Computed values

HSE gives the Lu_{Hf}–Zr_{Hf} center in baddeleyite-type hafnium oxide (charge 0, spin 1/2, about C1 symmetry, nucleus: Hf with 7 O at 2.04 to 2.20 Å, 2.11 Å from the atom with the most spin) (remark: the isotropic part lacks core polarization) an isotropic hyperfine coupling constant of ¹⁷⁷Hf of -19.9 MHz and an axial part (A∥ − A_iso)/2 of the ¹⁷⁷Hf hyperfine tensor of -0.77 MHz.